DFT results

Calculations on ZnNiSi2O6 (C2/c) with r2SCAN+U yield a heat of formation of -2.46 eV atom⁻¹.